DFT results

formula  space group  case  functional  remark  result
ZrW3Si4  Pmm2  -  GGA-PBEsol  doubtful  electronic DOS in a window of about ±0.2 eV centered on the Fermi energy 0.432 states/eV per atom
PbAu2ZrSe4  Imm2  -  GGA-PBE  -  electronic DOS in a window of about ±0.2 eV centered on the Fermi energy 0.215 states/eV per atom
C54 TiSi2  Fddd  8 GPa  GGA-PBEsol  -  electronic DOS in a window of about ±0.2 eV centered on the Fermi energy 0.351 states/eV per atom
NiCuAl2  Imm2  -0.5% [001] uniaxial strain  GGA-PBEsol  -  electronic DOS in a window of about ±0.2 eV centered on the Fermi energy 0.379 states/eV per atom; average vF 6.692 10⁵ m/s; strain energy per atom 0.205 meV per atom
ZrHfC2  P4/mmm  -  GGA-PBE  -  electronic DOS in a window of about ±0.2 eV centered on the Fermi energy 0.142 states/eV per atom; modulus of rigidity (Hill average) 171.5 GPa; Young's modulus (Voigt–Reuss–Hill average) 412.5 GPa; elastic stiffness c11 455.1 GPa; elastic stiffness c12 134.0 GPa; elastic stiffness c13 104.4 GPa
CoRuGeSi  Pmm2  fixed CoNiGeSi cell  GGA-PBEsol  -  electronic DOS in a window of about ±0.2 eV centered on the Fermi energy 0.763 states/eV per atom; average vF 2.492 10⁵ m/s; spin polarisation of the electronic states near the Fermi level -7.86 %; maximum local spin moment 0.575 μB
NbSi3C2Ge2  Amm2  -  GGA-PBEsol  -  electronic DOS in a window of about ±0.2 eV centered on the Fermi energy 0.336 states/eV per atom
TaAl  C2/m  -  GGA-PBEsol  -  electronic DOS in a window of about ±0.2 eV centered on the Fermi energy 0.552 states/eV per atom
TaW2Ti  Pmmm  fixed TaW2Mo cell  GGA-PBEsol  -  electronic DOS in a window of about ±0.2 eV centered on the Fermi energy 1.230 states/eV per atom; average vF 4.443 10⁵ m/s; isotropically averaged Drude plasma energy 7.520 eV; orientation-averaged ρλ product 4.972 10⁻¹⁶ Ω m²
D023 HfAl3  I4/mmm  +2.25% biaxial strain parallel to (100)  LDA (VWN)  -  electronic DOS in a window of about ±0.2 eV centered on the Fermi energy 0.281 states/eV per atom
VTaSe4  P-6m2  +0.8% biaxial strain parallel to (0001)  r²SCAN  -  electronic DOS in a window of about ±0.2 eV centered on the Fermi energy 0.480 states/eV per atom; spin polarisation of the electronic states near the Fermi level 17.13 %; maximum local spin moment 1.166 μB
WSnS4  Cmmm  -  GGA-PBE  -  electronic DOS in a window of about ±0.2 eV centered on the Fermi energy 0.451 states/eV per atom
ZrTiInN  P-6m2  -  rSCAN  -  electronic DOS in a window of about ±0.2 eV centered on the Fermi energy 0.495 states/eV per atom
CaCu2Si2  I4/mmm  -  MS2  -  electronic DOS in a window of about ±0.2 eV centered on the Fermi energy 0.300 states/eV per atom
zinc-blende InBi  -  -  GGA-PBE  doubtful  electronic DOS in a window of about ±0.2 eV centered on the Fermi energy 0.116 states/eV per atom
Y3TiO6  P-62m  -  WC  -  electronic DOS in a window of about ±0.2 eV centered on the Fermi energy 0.462 states/eV per atom; spin polarisation of the electronic states near the Fermi level 71.42 %; maximum local spin moment 0.498 μB